Computed values

| Crystal | Symmetry | Theory | Remark | Piezoelectric stress coefficient (e21) [C/m²] | Piezoelectric stress coefficient (e22) [C/m²] | Piezoelectric stress coefficient (e23) [C/m²] | Piezoelectric stress coefficient (e24) [C/m²] | Piezoelectric stress coefficient (e25) [C/m²] | Piezoelectric stress coefficient (e26) [C/m²] |
|---|---|---|---|---|---|---|---|---|---|
| ZnGa2TeSe3 | P1 | r²SCAN+rVV10 and r²SCAN | signs depend on the cell's orientation | 0.01 | 0.02 | 0.00 | 0.00 | -0.06 | 0.01 |